Computed values

PBE+D3 predicts that ordered Al1.5In0.5SbBi (space group No. 42) has a N(E) within ~0.4 eV of E_F of 0.246 states/eV per atom.
r2SCAN gives PbMg4P2As2 (space group No. 123) (remark: doubtful) a N(E) within ~0.4 eV of E_F of 0.458 states/eV per atom.
r2SCAN gives a germanium substitutional on silicon in titanium monosilicide (TiSi) (space group No. 65) (25% Ge doping, +1.2% biaxial strain in the (100) plane) a N(E) within ~0.4 eV of E_F of 0.548 states/eV per atom.
r2SCAN predicts that a ruthenium substitutional on iron in NiCo2FeB2 (space group No. 8) (1-in-6 replacement) has a N(E) within ~0.4 eV of E_F of 0.710 states/eV per atom, a spin polarisation near the Fermi level of -56.78 %, a net spin magnetic moment per cell of 30.04 Bohr magnetons and a maximum spin magnetic moment on a single atom of 2.522 Bohr magnetons.
PBE predicts that Fe2O3 (space group R-3c) has a N(E) within ~0.4 eV of E_F of 0.705 states/eV per atom, a spin polarisation near the Fermi level of -84.41 % and a maximum spin magnetic moment on a single atom of 0.928 Bohr magnetons. As measured, Fe2O3 (α, R-3c) has an ordered moment of 4.9 μB (for Fe, 4.2 K).
PBEsol gives a manganese substitutional on aluminum in CuCoAl2 (space group No. 123) (dopant: Mn, 25%) a N(E) within ~0.4 eV of E_F of 0.467 states/eV per atom, a spin polarisation near the Fermi level of 7.69 %, a net spin magnetic moment per cell of 4.636 Bohr magnetons and a maximum spin magnetic moment on a single atom of 3.039 Bohr magnetons.
revTPSS predicts that an arsenic substitutional on lead in PbTaSe2 (space group No. 187) (dopant: As, 25%) has a N(E) within ~0.4 eV of E_F of 0.325 states/eV per atom.
r2SCAN predicts that a copper substitutional on manganese in L12 Pt3Mn (space group No. 221) (1-in-8 replacement) has a N(E) within ~0.4 eV of E_F of 0.737 states/eV per atom, a spin polarisation near the Fermi level of 10.25 %, a net spin magnetic moment per cell of 32.37 Bohr magnetons and a maximum spin magnetic moment on a single atom of 4.086 Bohr magnetons.
r2SCAN predicts that Bi2PbSnFe12 (space group No. 187) has a N(E) within ~0.4 eV of E_F of 0.476 states/eV per atom, a spin polarisation near the Fermi level of -29.92 % and a maximum spin magnetic moment on a single atom of 2.698 Bohr magnetons.
PBEsol predicts that a fluorine substitutional on nitrogen (next to 4 Ta and 2 W) in WTaN2 (space group No. 25) (dopant: F, 6.25%) has a N(E) within ~0.4 eV of E_F of 0.396 states/eV per atom.
WC gives an arsenic substitutional on tellurium (site 2 of 4) in ordered PtS0.25Se0.75Te (space group No. 156) (dopant: As, 25%) a N(E) within ~0.4 eV of E_F of 0.346 states/eV per atom.
SCAN gives ZrWS4 (space group Pc) a N(E) within ~0.4 eV of E_F of 0.370 states/eV per atom.
PBE predicts that awaruite (FeNi3) has a N(E) within ~0.4 eV of E_F of 0.876 states/eV per atom, a spin polarisation near the Fermi level of -59.67 % and a maximum spin magnetic moment on a single atom of 2.914 Bohr magnetons. As measured, it has an ordered moment of 3 μB (for Fe, ordered alloy, approximate value, neutron scattering).
PBEsol gives V2ScYSi4S4 (space group No. 107) a N(E) within ~0.4 eV of E_F of 0.446 states/eV per atom and a ΔH_mix relative to ScVSi2S2 (P4mm) and YVSi2S2 (P4mm) of 10.90 meV/atom.
vdW-DF gives As substituting for Se (site 7 of 7) in Zr2Pt3S3Se7 (space group P3m1) (4.76% As) a N(E) within ~0.4 eV of E_F of 0.170 states/eV per atom.
PBEsol predicts that TaTiSi4 (space group No. 12) has a N(E) within ~0.4 eV of E_F of 0.418 states/eV per atom.
r2SCAN predicts that a niobium substitutional on rhenium (next to 3 As, 3 Re and 3 S) in Re4As6S3 (space group No. 160) (1-in-8 replacement) has a N(E) within ~0.4 eV of E_F of 0.233 states/eV per atom.
rev-vdW-DF2 predicts that TiZr2Hf3C3N3 (space group No. 157) has a N(E) within ~0.4 eV of E_F of 0.325 states/eV per atom.
PBE predicts that a silver substitutional on gold (next to 12 Au) in CuAu4 (space group No. 166) (1-in-28 replacement) has a N(E) within ~0.4 eV of E_F of 0.308 states/eV per atom.
r2SCAN gives Zn substituting for Pd in La3Pd3As4 (space group I-43d) (16.7% Zn) a N(E) within ~0.4 eV of E_F of 0.625 states/eV per atom.
LDA gives a fluorine substitutional on oxygen (next to 1 Ir and 2 Nb) in VNbIr2O8 (space group No. 47) (1-in-16 replacement) a N(E) within ~0.4 eV of E_F of 0.472 states/eV per atom, a net spin magnetic moment per cell of 0.000 Bohr magnetons and a maximum spin magnetic moment on a single atom of 0.001 Bohr magnetons.
LDA predicts that a neutral tellurium-on-selenium antisite (site 4 of 4) in Pt3TeSSe4 (space group No. 8) (27-atom simulation cell) has a N(E) within ~0.4 eV of E_F of 0.255 states/eV per atom.
r2SCAN predicts that WTaS4 (space group No. 187) has a N(E) within ~0.4 eV of E_F of 0.323 states/eV per atom.
PBEsol predicts that rock-salt yttrium monoselenide (space group No. 225) has a N(E) within ~0.4 eV of E_F of 0.497 states/eV per atom.
PBEsol predicts that Nb2MoW3 (space group P3m1) has a N(E) within ~0.4 eV of E_F of 0.515 states/eV per atom.
PBEsol gives a mercury substitutional on aluminum in AlTa4C3 (space group No. 194) (dopant: Hg, 12.5%) a N(E) within ~0.4 eV of E_F of 0.260 states/eV per atom.
LDA predicts that W7Ti (space group No. 65) has a N(E) within ~0.4 eV of E_F of 0.583 states/eV per atom.
rev-vdW-DF2 gives a neutral silicon-on-titanium antisite in NiCoTi2Si8 (space group No. 65) (24-atom simulation cell) a N(E) within ~0.4 eV of E_F of 0.427 states/eV per atom.
LDA predicts that MoW2HfN4 (space group No. 6) has a N(E) within ~0.4 eV of E_F of 0.396 states/eV per atom and a ΔH_mix relative to W3MoN4 (Pmn21) and Hf3MoN4 (Pmn21) of -91.53 meV/atom.
PBEsol gives a niobium substitutional on tantalum in TaAgS3 (space group No. 63) (1-in-6 replacement) a N(E) within ~0.4 eV of E_F of 0.081 states/eV per atom.
PBE predicts that a neutral Mg vacancy (next to 3 In and 9 Mg) in Mg5In (space group P-62m) (36-atom cell) has a N(E) within ~0.4 eV of E_F of 0.380 states/eV per atom.
PBEsol gives a sulfur substitutional on oxygen (site 1 of 3) in Al5BaO9 (space group No. 194) (1-in-18 replacement) (remark: doubtful) a N(E) within ~0.4 eV of E_F of 0.356 states/eV per atom.